DFT results

[r2SCAN+rVV10] otherwise H-covered 2×1 surface of 3C-SiC(001), reaction CH3* + H* → CH4(g) (recombinative desorption) at the two atoms of one dimer (Si-CH3 and Si-H), surface supercell of 1.52 nm² (remark: other bonds change too): R(C-H) in the transition-state geometry, new bond = 1.35 angstrom, TS bond length of the Si–C bond that is cleaved = 2.11 angstrom, TS bond length of the Si–H bond that is cleaved = 2.04 angstrom, lower bound on ν‡ (imaginary mode, absolute value) = 1133 cm^-1
[r2SCAN+rVV10] H-covered In0.5Ga0.5P(001)-2×2, reaction Ga(C2H5)3(g) + H* → Ga(C2H5)2* + C2H6(g) (exchange with a surface group; the molecule's C atom bonds to the surface group's H atom, and the rest of the molecule stays on the surface) at a surface P atom, one H on each dimer, 1.28 nm² cell (remark: one random arrangement of the alloy): R(C-H) in the transition-state geometry, new bond = 1.53 angstrom, TS bond length of the Ga–C bond that is cleaved = 2.17 angstrom, TS bond length of the P–H bond that is cleaved = 1.64 angstrom, lower bound on ν‡ (imaginary mode, absolute value) = 925 cm^-1